Calculated properties

α-cristobalite SiO₂ (101) with silanol number α_OH = 4.9 nm⁻² (single silanols), C atom (in C3H7O2Si; bonded to H and 2 O) of the adsorbed product of the step O-SiMe2(NMe2)* + HCOOH → O-SiMe2(O2CH)* + HNMe2 (earlier: SiMe2(NMe2)2 binds at O-H and loses NMe2 as HNMe2), adsorbed at a surface density of 0.61 × 10¹⁴ per cm² by PBEsol ΔSCF on r2SCAN+rVV10 geometries (remark: its lab check passed, but had no case like this; the product may have lower forms; less sure, as electrons probably drifted into a level that the hole pulls down) => core-level C 1s binding energy (from the vacuum level of the adsorbate-free surface, calibrated to one measured line) 295.31 eV